{"compound": "Ga2O3 in the amorphous state", "system": "Ga atom (neighbours O at 1.82, 1.86, 1.92, 1.99 and 2.21 Å; nearest metal Ga at 3.09 Å; 4.5 Å from the defect) at an O vacancy (charge +1; the missing O was bonded to 3 Ga; nearest metals Ga at 1.8 Å, Ga at 1.8 Å, Ga at 2.8 Å, Ga at 3.1 Å and Ga at 3.6 Å)", "method": "HSE06 on r2SCAN geometries", "remark": "not checked against measurements; a learned potential made the glass; this method's Ga and In couplings were 30 to 70% too small in two measured radicals; the isotropic part lacks core polarization; this form is never the stable one in HSE06", "isotropic hyperfine parameter for ⁶⁹Ga [MHz]": 71.1, "gallium-69 principal hyperfine value of least magnitude [MHz]": 68.5, "⁶⁹Ga hyperfine principal value (intermediate in magnitude) [MHz]": 68.8, "largest-magnitude principal value of the ⁶⁹Ga hyperfine tensor [MHz]": 76.1}